Within r2SCAN+rVV10, a freestanding (001)-oriented Hf₀.₅Zr₀.₅O₂ thin film 6 cation layers thick, cut from the ferroelectric orthorhombic Pca2_1 phase (polar axis c, Hf and Zr in alternate planes, at +1.5% biaxial strain, bare, faces named by its polarization as cut) (remark: not checked against measurements; the film left that phase as it relaxed, and what it became depends on the search) is found to have a surface excess stress per side of the slab, parallel to the 5.11 Å cell axis (negative if compressive) of -0.52 N/m, an excess in-plane normal force per unit width per face perpendicular to the 5.11 Å cell edge (positive in tension) of 3.40 N/m and an absolute excess shear stress per surface along the 5.11 Å lattice vector of 5.30 N/m.